First-principles data

Calculations on trigonal Fe$_3$MoAl$_2$ in P3m1 with RPA@PBEsol (remark: doubtful: it includes the strain energy of another functional's geometry) yield an excess enthalpy over a mechanical mixture of P$\bar{3}$m1 Fe$_2$Al and P$\bar{3}$m1 Mo$_2$Al of 100.0 meV/atom.